1. cubic RhSbSe (P2_13): GLLB-SC calculated difference between the direct and fundamental band gaps (GLLB-SC) 0.34 eV
2. Li2MgNb4O8 (P2/m): GLLB-SC calculated difference between the direct and fundamental band gaps (GLLB-SC) 0.00 eV
3. tetragonal Ag2MgGeS4 (I-42m): GLLB-SC calculated difference between the direct and fundamental band gaps (GLLB-SC) 0.00 eV